Ca2Mn3As2O2 (space group I-4m2) / PBEsol+U / density of states within about 0.2 eV of the Fermi level 0.183 states/eV per atom / spin polarisation near the Fermi level -3.00 % / largest spin moment on one atom 4.443 μB
L12 PdCu3 / WC / density of states within about 0.2 eV of the Fermi level 0.372 states/eV per atom
Ga2C (space group P63/mmc), on the lattice of Al2C / LDA / density of states within about 0.2 eV of the Fermi level 0.102 states/eV per atom
TaIrAl (space group Imma) / r²SCAN / density of states within about 0.2 eV of the Fermi level 0.792 states/eV per atom
Ag2In2Se3S (space group Pm), +2% uniaxial strain along [010], other dimensions held / optB86b-vdW / density of states within about 0.2 eV of the Fermi level 0.059 states/eV per atom
Ni2CuIn (space group P4/mmm) / PBEsol / density of states within about 0.2 eV of the Fermi level 0.353 states/eV per atom / mean Fermi velocity 4.413 10⁵ m/s / shear modulus (Hill average) 70.92 GPa / Young's modulus (Hill average) 186.0 GPa / elastic constant C11 230.8 GPa / elastic constant C12 120.3 GPa
Cd4Bi2O (space group I4/mmm) / LDA / density of states within about 0.2 eV of the Fermi level 0.314 states/eV per atom
LuZrTi2P2 (space group I4mm), +1.5% biaxial strain in the (001) plane / OFR2 / density of states within about 0.2 eV of the Fermi level 0.757 states/eV per atom / energy relative to the unstrained cell 6.288 meV/atom / mean in-plane stress, positive in tension 3.909 GPa
NbNi2Al (space group P4/mmm) / WC / density of states within about 0.2 eV of the Fermi level 0.704 states/eV per atom / mean Fermi velocity 4.186 10⁵ m/s
Ir2CuAl (space group Fm-3m) / HSEsol / density of states within about 0.2 eV of the Fermi level 0.513 states/eV per atom / mean Fermi velocity 7.026 10⁵ m/s / shear modulus (Hill average) 126.6 GPa / Young's modulus (Hill average) 328.0 GPa / elastic constant C11 385.4 GPa / elastic constant C12 208.2 GPa
Y2Ni2Te (space group P-6m2) / HSE06 / density of states within about 0.2 eV of the Fermi level 0.773 states/eV per atom
Zn (space group Fm-3m) / vdW-DF3-opt2 / density of states within about 0.2 eV of the Fermi level 0.304 states/eV per atom / mean Fermi velocity 14.89 10⁵ m/s